Calculated properties

Calculations on Si substituting for Ga in NiGaSn (space group F-43m) (1 in 8) with HSE06 hybrid DFT yield an energy of substitution of 0.44 eV.